DFT results

When TaMnNi6 in P4/mmm is calculated with TM, the DOS within ~0.2 eV of EF is 0.468 states/eV per atom, the spin polarization around the Fermi energy is 5.44 % and the largest on-site spin moment is 3.513 μB.